We ran a learned potential, harmonic, on a structure that the potential relaxed and DFT didn't on rubidium molybdate (Rb2MoO4) (P-3m1) and found that its minimum optical mode frequency at Γ from a machine-learning force field (MLFF, imaginary modes negative) is -61 cm⁻¹, its ω_max(Γ) (MLIP, no LO-TO splitting) is 925 cm⁻¹, its minimum phonon frequency over cell-doubling q-points with a machine-learned interatomic potential (negative values denote imaginary frequencies) is -58 cm⁻¹, its wavenumber of the largest imaginary mode from a machine-learned force field (written as negative, 0 if absent) is -61 cm⁻¹ and its highest phonon wavenumber calculated with a machine-learning force field is 950 cm⁻¹.
We ran r²SCAN+rVV10, without spin-orbit coupling, averaged at 300 K, over all directions on Sb2SeS2 (Pnma) and found that its average effective mass of holes is 0.91 mₑ.
We ran DFT (PBEsol) on Lu2SnN (P63/mmc) and found that its ΔE_f is -1.29 eV per atom.
We ran DFT (PBEsol) on silica (SiO2) (Ia-3d) and found that its mass density is 2.28 g/cm³ and its signed distance to the hull of all other phases (positive above) is 10 meV per atom. Measurements on SiO2 (amorphous, fused quartz glass) find a density of 2.2 g/cm³ (293 K).
When half-Heusler HfCoBi (F-43m) (gap: G0W0, wavelength: 365, period: 100, width: 30, height: 150) is calculated with Meep, on r²SCAN with the gap of G₀W₀@r²SCAN, the WGP extinction ratio at 365 nm is 49.3 dB and the optical transmission through the wire-grid polarizer (WGP) at 365 nm is 58 %.
When barium iodate (Ba(IO3)2) (Cc) is calculated with DD-r²SCANH with spin-orbit coupling, the calculated electronic band gap is 6.41 eV.
When Mg1 O4 Sb2 (P4_2/mbc) (temperature: 300) is calculated with r2SCAN meta-GGA, the lattice thermal conductivity κ_L in the c direction at 300 K from the phonon BTE with the r2SCAN functional is 6.05 W/mK.
We ran r2SCAN meta-GGA on Co1 Os3 Sb4 Ta3 Ti1 (R3m) and found that its bulk modulus B is 189 GPa.
When Ag2 Li1 Sb1 (P6_3/mmc) is calculated with r2SCAN meta-GGA, the v_F (rms) is 4.78 10⁵ m/s, the plasma frequency ω_p along a is 1.90 eV, the b-axis plasma frequency is 1.90 eV and the c-axis plasma frequency is 3.22 eV.
When In1 Te3 (Cmcm) is calculated with r²SCAN+rVV10, the mass density is 6.73 g/cm³, the signed distance to the hull of all other phases (positive above) is 79 meV per atom, the cohesion energy is 2.73 eV per atom and the density of states at the Fermi energy is 0.35 per eV per atom.
When As4 Ga1 La1 Th4 (I4/m) (spin-orbit: if heavy) is calculated with Ziman's formula (on r²SCAN's electron-phonon coupling, with PBEsol's spin-orbit correction), the (1/ρ)(dρ/dT) of the phonon-limited resistivity at 300 K in r2SCAN with any SOC correction is 0.354 % per K.
When ZrSi (I41/amd) is calculated with r2SCAN meta-GGA, the net spin moment is 0.00 μB/atom.